When Cs<sub>2</sub>CdZrO<sub>4</sub> (cesium cadmium zirconium oxide) [I-4, No. 82] is calculated with r²SCAN (remark: without LO-TO splitting), the top zone-centre optical mode is 744 cm^-1.